DFT results

B$_3$P$_2$As in I$\bar{4}$m2, no. 119, neutral boron-site vacancy (next to 4 P), 30-atom cell, from the pure elements by LDA (remark: doubtful: it includes the strain energy of another functional's geometry) => defect formation energy 3.99 eV
CuAu-type CuInSe$_2$, neutral indium-site vacancy, 32-atom cell, from the pure elements by PBEsol => defect formation energy 2.44 eV
In2GaP2As in P3m1, neutral In-on-As antisite, 24-atom cell, from the pure elements by WC (remark: doubtful: it includes the strain energy of another functional's geometry) => defect formation energy 1.63 eV
Hf$_2$GeSiO$_8$ in I$\bar{4}$m2, no. 119, neutral oxygen-site vacancy (next to 1 Si), 36-atom cell, from the pure elements by PBEsol => defect formation energy 5.82 eV
chalcopyrite AgInSe$_2$ in I$\bar{4}$2d, no. 122, neutral indium on the silver site, 32-atom cell, from the pure elements by r²SCAN => defect formation energy 0.87 eV
LuGaO3 in C2/m, neutral O vacancy (site 2 of 3), 30-atom cell, from the pure elements by PBE (remark: doubtful: it includes the strain energy of another functional's geometry) => defect formation energy 4.74 eV
KRbAgAlF$_6$ in F$\bar{4}$3m, no. 216, neutral potassium-site vacancy, 40-atom cell, from the pure elements by r²SCAN (remark: doubtful: it includes the strain energy of another functional's geometry) => defect formation energy 5.14 eV
Hf$_3$ZrN$_4$ in Cm, no. 8, neutral interstitial carbon atom, 40-atom cell, from the pure elements by r²SCAN (remark: doubtful: it includes the strain energy of another functional's geometry) => defect formation energy 4.04 eV
BiSb$_3$SeTe$_5$, neutral antimony-site vacancy (site 2 of 3) in a sheet, 20-atom cell, from the pure elements by PET-OMAD-S (machine-learned potential) => defect formation energy 1.38 eV
Ta$_2$F in Fmmm, no. 69, neutral interstitial fluorine, 36-atom cell, Ta-rich by PET-OMat-S (machine-learned potential) => defect formation energy -0.69 eV
GeSb2Te4 in R3m, neutral Ge interstitial, 28-atom cell, from the pure elements by rev-vdW-DF2 => defect formation energy 1.65 eV
RuCoNi$_2$Ge$_4$ in Pm, no. 6, neutral cobalt-site vacancy (site 2 of 2), 32-atom cell, from the pure elements by r²SCAN (remark: doubtful: it includes the strain energy of another functional's geometry) => defect formation energy 0.71 eV
BC$_2$As in Pmm2, no. 25, neutral boron-site vacancy, under +1% of biaxial strain in the (100) plane, 32-atom cell, from the pure elements by PBE+D3(BJ) (remark: doubtful: it includes the strain energy of another functional's geometry) => defect formation energy 1.19 eV
MgZn$_2$As$_2$P$_4$ in P$\bar{4}$2m, no. 111, neutral zinc-site vacancy, 36-atom cell, from the pure elements by SevenNet-l3i5 (machine-learned potential) => defect formation energy -1.73 eV
LiInTe$_2$ in P4/mmm, no. 123, neutral tellurium-site vacancy (next to 4 In and 2 Li), 32-atom cell, from the pure elements by PW91 (remark: doubtful: it includes the strain energy of another functional's geometry) => defect formation energy 0.56 eV
GaTe, neutral tellurium-site vacancy in a sheet, 36-atom cell, Te-rich by PBE => defect formation energy 2.49 eV
Nb$_4$CoP in P4/mcc, no. 124, neutral phosphorus-site vacancy, 24-atom cell, from the pure elements by PET-OMat-S (machine-learned potential) => defect formation energy 2.87 eV
Hg$_4$STe$_3$ in Pmm2, no. 25, neutral tellurium on the sulfur site, 32-atom cell, from the pure elements by r2SCAN+D3(BJ) (remark: doubtful: it includes the strain energy of another functional's geometry) => defect formation energy 0.13 eV
BiSb$_3$Se$_6$, neutral selenium-site vacancy (site 4 of 6) in a sheet, 20-atom cell, from the pure elements by LDA => defect formation energy 1.86 eV
Re$_2$MoO$_9$ in Cmmm, no. 65, neutral rhenium-site vacancy, 24-atom cell, from the pure elements by PBEsol (remark: doubtful) => defect formation energy 11.41 eV
SiGe in C2/m, neutral H interstitial, 36-atom cell, Si-rich by PBE => defect formation energy 1.42 eV
La$_8$Te in P$\bar{6}$2m, no. 189, neutral lanthanum-site vacancy (13-fold site), 27-atom cell, Te-rich by SevenNet-0 (machine-learned potential) => defect formation energy 0.26 eV
LiBaF$_3$ in Pm$\bar{3}$m, no. 221, neutral barium-site vacancy, 40-atom cell, from the pure elements by SevenNet-0 (machine-learned potential) => defect formation energy 11.27 eV
VIr$_3$ in I4/mmm, no. 139, neutral iridium-site vacancy (site 1 of 2), 32-atom cell, Ir-rich by PBE (remark: doubtful: it includes the strain energy of another functional's geometry) => defect formation energy 2.75 eV
PbGe$_7$ in Pmm2, no. 25, neutral interstitial lithium atom, 32-atom cell, Pb-rich by r²SCAN => defect formation energy 0.05 eV
M'-type YTaO$_4$, neutral oxygen-site vacancy (3-fold site), 24-atom cell, from the pure elements by vdW-DF-C09 (remark: doubtful: it includes the strain energy of another functional's geometry) => defect formation energy 7.10 eV
InAs, neutral interstitial copper atom, 32-atom cell, In-rich by SevenNet-0+D3(BJ) (machine-learned potential) => defect formation energy 1.31 eV
MgAl2O4 spinel in Fd-3m, neutral Al vacancy, 28-atom cell, from the pure elements by MACE-MPA-0 (machine-learned potential) => defect formation energy 12.41 eV
B2 CoAl, neutral cobalt-site vacancy, 32-atom cell, Al-rich by PBE => defect formation energy 0.07 eV
W$_2$GeSiO$_8$ in Pmmm, no. 47, neutral germanium on the tungsten site (site 1 of 2), 36-atom cell, from the pure elements by PBE => defect formation energy -0.21 eV
Na2SiO3 in Cm, neutral Si vacancy, 36-atom cell, from the pure elements by r²SCAN (remark: doubtful) => defect formation energy 12.56 eV
SnSi$_3$C$_2$Ge$_2$ in P3m1, no. 156, neutral germanium-site vacancy (site 1 of 2), 32-atom cell, from the pure elements by PBE (remark: doubtful: it includes the strain energy of another functional's geometry) => defect formation energy 0.51 eV